Calculated properties

formula & symmetry & theory & result \\
\hline
Ra2OIF & C2/m & r²SCAN+rVV10 & nearest neighbours (Ra–O) 2.61 Å; nearest neighbours (Ra–F) 2.66 Å; nearest neighbours (Ra–I) 3.74 Å \\
InTcPu2 & P4/mmm & r²SCAN & nearest neighbours (Pu–Tc) 2.94 Å; nearest neighbours (In–In) 3.20 Å \\
In2Ag2Pd2ZrMg & P-4m2 & r²SCAN & nearest neighbours (Ag–In) 2.82 Å; nearest neighbours (Mg–Ag) 2.82 Å; nearest neighbours (Pd–In) 2.82 Å; nearest neighbours (Zr–Pd) 2.82 Å \\
CuPt2Y2 & Immm & r²SCAN & nearest neighbours (Pt–Cu) 2.60 Å; nearest neighbours (Y–Pt) 2.89 Å \\